formula  space group  method  incompressibility [GPa]
Ag2CuSbTe4  I-42m  r²SCAN+rVV10  49